Calculated properties

## Cu4Pd5Mg (P4/mmm)
r2SCAN meta-GGA results
computed band-gap energy: 0.00 eV

## Al2MgBa2Sb4 (C2/m)
r²SCAN+rVV10 results
average partial charge on barium by Bader partitioning: 1.30 e
average partial charge on magnesium by Bader partitioning: 1.59 e
average partial charge on aluminum by Bader partitioning: 1.67 e
average partial charge on antimony by Bader partitioning: -1.88 e